Calculated properties

Crystal  Symmetry  Method  Density of states N(E) averaged over approximately EF ± 0.2 eV [states/eV per atom]
Ga3Se2 (gallium selenide)  R-3m  MS1  0.273